Computed values

Within RPBE, Cu diffusion along the fcc Ir Σ3[1-10](111) STGB (remark: the same calculation in r2SCAN missed its lab check) is found to have an energy difference between substitutional Cu and the most stable state of Cu there of 0.00 eV and an energy of substitutional Cu paired with an Ir-site vacancy, relative to the lowest-energy Cu state there of 1.32 eV.
Cu diffusion along the Rh(111)/Al-terminated α-Al2O3(0001) coincidence interface (domain-matched at 3:1 surface unit cells, 30° twist, Al2O3 carrying strains of -2.2% and -2.2%) was studied in RPBE (remark: the same calculation in r2SCAN missed its lab check; an idealized interface; the cell's two interfaces act on each other across the thin layer), where its energy difference between substitutional Cu and the most stable state of Cu there equals 0.00 eV, its energy of substitutional Cu paired with an Rh-site vacancy, relative to the lowest-energy Cu state there equals 0.81 eV and its excess energy of interstitial or interstitialcy Cu over the most favorable Cu state there equals 1.73 eV.
interfacial diffusion of Cu at the Ru(0001)/TiN(111) coincidence interface with N-terminated TiN (domain-matched at 16:13 surface unit cells, 13.9° twist, TiN carrying strains of 0.3% and 0.3%) was studied in r2SCAN (remark: this method missed its lab check; an idealized interface), where its energy difference between substitutional Cu and the most stable state of Cu there equals 0.00 eV.